Computed values

amorphous Y2Si2O7, one He atom, at one cell's bottleneck, in a ring of 2 Y, 2 Si and 4 O atoms, centred 1.67 Å from the nearest atom of the undisturbed glass, closest contact He to O 2.11 Å, at the transition state by r²SCAN+rVV10 (remark: a learned potential made the glass) → Bader charge of He -0.05 e, largest displacement of an atom of the glass 0.47 Å, strain energy of the glass 0.32 eV